GGA-PBEsol predicts that the band of the O-H stretch of hydrogen-bonded OH bonded to two Al (the higher in wavenumber of 2 such; 2 modes per cell) at the reacting site after the step O-H* + MoOCl4 → O-MoOCl3* + HCl on hydroxylated α-Al2O3(0001), with 15.3 bridging OH per nm² (1.4 nm² cell) (remark: such values missed their lab check in r2SCAN+rVV10; the product may have lower forms) has a harmonic wavenumber (intensity-weighted mean) of 3515 cm-1.